Computed values

Formula; Symmetry; Functional; Remark; ω_max(Γ) [1/cm]
rhombohedral CoPdSi4; R-3m; MACE-MPA-0 (machine-learned potential); without LO-TO splitting; 342
hexagonal IrRhZn4Si2; P-6m2; DFT-PBEsol; without LO-TO splitting; 412
Zr2TiN2; C2/m; DFT-PBEsol; without LO-TO splitting; 597
orthorhombic AgCu2AuSn2; Cmcm; PET-OMat-S (machine-learned potential); without LO-TO splitting; 187
rhombohedral Au2SnSb; R3m; MACE-MPA-0 (machine-learned potential); without LO-TO splitting; 103
tetragonal La2PdGa; P4/mmm; PET-OMat-S (machine-learned potential); without LO-TO splitting; 113
tetragonal La2Pd4P3; I-4m2; MACE-MPA-0 (machine-learned potential); without LO-TO splitting; 310
tetragonal Al2SiS; I-42d; DFT-PBEsol; without LO-TO splitting; 465